Computed values

formula, space group, theory, result, lab value
CsScP2Se6, #198, r²SCAN+rVV10, calculated minimum vertical gap between the valence and conduction bands 1.13 eV, -
protoenstatite (MgSiO3), -, HSE06, calculated minimum vertical gap between the valence and conduction bands 6.63 eV, "MgSiO3 (enstatite, Pbca): band gap = 8.8 eV (300 K, normal-incidence specular reflectance)"
NiGeS, #29, HSE06, calculated minimum vertical gap between the valence and conduction bands 0.57 eV, -
K4Sr28Sn11Bi28, P222, HSE06, calculated minimum vertical gap between the valence and conduction bands 0.47 eV, -
HgCdP4, #20, HSE06, calculated minimum vertical gap between the valence and conduction bands 1.05 eV, -
AgAlGeTe4, #82, HSE06+D3, calculated minimum vertical gap between the valence and conduction bands 0.73 eV; calculated density 5.80 g/cm³; energy relative to competing phases 42 meV atom⁻¹, -
Zn10Si9As16Te4, #82, r²SCANh, calculated minimum vertical gap between the valence and conduction bands 1.96 eV; calculated band-gap energy (incl. SOC) 1.79 eV; calculated density 4.92 g/cm³; energy relative to competing phases 31 meV atom⁻¹, -
Sr4HfSb4, #218, HSE06, calculated minimum vertical gap between the valence and conduction bands 1.79 eV, -